Compound  Space group  Theory  Enthalpy of mixing ΔH_mix from the Cm end members In5As3Sb2 and Ga5As3Sb2 [meV per atom]
As3Ga3In2Sb2  Cm, no. 8  DFT-PBE  2.338